Calculated properties

crystal, case, functional, remark, result
the transition state of the gas-phase ligand exchange MoHCp(CO)3 + AlCl3 → MoHCl(CO)3 + AlCpCl2, "singlet path, step 1 of 2", ωB97X-D3(BJ), -, distance between the Al and C atoms that become bonded in the reaction 2.09 angstrom; Al-C MBO (bond formed on reaction) 0.63
intermediate of the gas-phase ligand exchange NiCp(NO) + AlCl3 → NiCl(NO) + AlCpCl2, "singlet, with both the old and the new bonds", ωB97X-D3(BJ), spin-contaminated, distance between the Al and C atoms that become bonded in the reaction 2.02 angstrom; Al-C MBO (bond formed on reaction) 1.04
gas-phase GaH₂(C₂H₅) + AlH₃ ligand-exchange product complex before dissociation into GaH₃ and AlH₂(C₂H₅), singlet, ωB97X-D3(BJ), -, distance between the Al and C atoms that become bonded in the reaction 1.95 angstrom; Al-C MBO (bond formed on reaction) 1.05
the gas-phase ligand exchange Mo(CH2CHCH2)Cp(CO)2 + Al(CH3)3 → Mo(CH3)Cp(CO)2 + Al(CH2CHCH2)(CH3)2, -, ωB97X-D3(BJ), -, length of the new aluminum–carbon bond in the second reaction product 2.00 angstrom; BO_Mayer(Al–C) of the new bond in product 2 1.48; Hirshfeld charge of the aluminum atom in the second product 0.49 e
the reactant complex of the gas-phase protolysis Al(CH3CH(CH3)O)(CH3)2 + PH3 → Al(CH3CH(CH3)O)(CH3)(PH2) + CH4, singlet, ωB97X-D3(BJ), -, d(Al–C) for the bond broken by the reaction 1.96 angstrom; bond order (Mayer) of the Al–C bond broken on going from reactants to products 1.08; d(H–P) for the bond broken by the reaction 1.41 angstrom; bond order (Mayer) of the H–P bond broken on going from reactants to products 0.97; distance between the Al and P atoms that become bonded in the reaction 2.58 angstrom; Al-P MBO (bond formed on reaction) 0.39
"Al(CH₃)₂Cl + SiH(CH₃)₃ → AlH(CH₃)Cl + Si(CH₃)₄ TS (ligand exchange, gas phase)", singlet path, ωB97X-D3(BJ), -, breaking aluminum–carbon bond distance 2.02 angstrom; Mayer bond order for the Al-C bond being cleaved 0.75; breaking silicon–hydrogen bond distance 1.72 angstrom; Mayer bond order for the Si-H bond being cleaved 0.41; bond-forming Al···H distance 1.64 angstrom; Mayer bond order of the developing aluminum–hydrogen bond 0.48